Computed values

Compound  System  Method  Remark  Intrinsic-atomic-orbital (IAO) charge of Sb (ground state) [e]
HfO2 film on the Si(001) substrate  added Sb atom (bonded to 1 O at 2.02 Å and 2 Si at 2.61 to 2.62 Å; 0.1 Å into the Si from the interface) at a Si dangling bond (backed by two Si and one O) with Sb in place of the Si (charge 0; 0.1 Å into the Si from the interface) in a stack  hybrid DFT (HSE06)  one small model of the interface  0.61